We ran rev-vdW-DF2 on Mo(321) with adsorbed CHCCH and found that its net QTAIM charge on the adsorbate is -1.52 e, its work function change upon adsorption at one adsorbate per 1.11 nm² is -0.07 eV and its largest harmonic frequency of the adsorbed species is 3044 cm⁻¹.